Simulation summary

Within PBEsol, NiAuAl2 (space group P3m1) is found to have an elastic-constant Debye temperature T_D of 274.8 K. Within PBEsol, Sc2PO (space group R-3m) is found to have an elastic-constant Debye temperature T_D of 604.6 K. Within N12, LaPt3Ga4 (space group P4/mmm) is found to have a density of states within about 0.2 eV of the Fermi energy of 0.476 states/eV per atom. Pt2Cd2SSe3 (space group R3m) was studied in r²SCAN, where its formation energy from the elements equals -0.32 eV/atom. Within PBEsol, Cs2K2Cd4AsP3 (space group Cm) (at 1 GPa) is found to have a cell volume per atom of 28.8 Å³ per atom. Within PBEsol, K2TlTaSe4 (space group I-42m) is found to have a formation energy from the elements of -0.89 eV/atom. Within r²SCAN, B7P2As3Sb2 (space group R3m) (+1.2% (11-20) biaxial strain) is found to have a cell volume per atom of 14.6 Å³ per atom. Within PBEsol, Pt5Ga (space group P-1) is found to have a cell volume per atom of 14.9 Å³ per atom. Within HSE06, CaTlAlS4 (space group Cmcm) (on the lattice of CaInAlS4) is found to have a calculated band-gap energy of 1.85 eV. Within r²SCAN, BaSeI (space group Immm) (fixed BaTeI cell) is found to have a calculated band-gap energy of 2.34 eV. Within r²SCAN, Hg2Zn3Se4Te (space group R3m) (at 4 GPa) (remark: without LO-TO splitting) is found to have a highest-frequency Γ mode without LO–TO splitting of 250 cm⁻¹. Within HSE06+D3, AtCl3 (space group Cmc21) (remark: doubtful: it relaxed to a cell whose proportions differ from the given one's by over 8%) is found to have a calculated band-gap energy of 2.50 eV. Mn3HgS3Te (space group Pmm2) was studied in optB86b-vdW (remark: not the ground state), where its density of states within about 0.2 eV of the Fermi energy equals 0.283 states/eV per atom, its spin polarization near E_F equals -37.62 % and its highest spin magnetic moment among all atomic sites equals 4.343 μB. TaTiNb4Si4 (space group P4/m) was studied in PET-OMat-S (machine-learned potential), where its formation energy from the elements equals -0.70 eV/atom. BaSr2Zn (space group P4mm) was studied in PBEsol, where its lowest zone-centre optic mode frequency (negative when imaginary) equals 49.97 cm⁻¹, its phonon-induced electrical resistivity parallel to the basal plane at room temperature equals 47.88 μΩ cm, its phonon-induced electrical resistivity in the c direction at room temperature equals 50.76 μΩ cm, its EPC constant λ equals 0.365 and its conduction-electron mean free path at room temperature equals 5.497 nm. Within M06-SX, Cs2AsCl5 (space group I4mm) (fixed Fr2AsCl5 cell) is found to have a calculated band-gap energy of 4.53 eV.